Simulation summary

HISS predicts that rhombohedral SrMgSe₂(10-10) (R-3m) (9.5 Å thick film) (remark: doubtful: the cells may differ in a second way, such as a distortion that only some of them made, so their differences needn't come from the stated change) has a theoretical direct band gap of 2.006 eV.
LDA gives a (111)-oriented surface of vacancy-ordered double perovskite cesium hexachlorotellurate(IV) (6.0 Å thick film) a theoretical direct band gap of 2.954 eV.
HSE predicts that orthorhombic SrPb₄Se₅(010) (Immm) (9.2 Å thick film) has a theoretical direct band gap of 1.680 eV.
HISS predicts that Hf6In2S (Fm-3m) has a theoretical direct band gap of 0.245 eV.
HISS gives tetragonal NaAg₂Cl₃(100) (I4/mmm) (7.8 Å thick film) a theoretical direct band gap of 3.856 eV.
GGA-PBEsol gives cubic SrCaSi(110) (F-43m) (10.4 Å thick film) a theoretical direct band gap of 0.564 eV.
HSE06+D3 gives Ga2SeS (Cm) a theoretical direct band gap of 2.452 eV.
LDA gives trigonal zinc perrhenate (ZnRe₂O₈) (P-3m1) a theoretical direct band gap of 3.970 eV.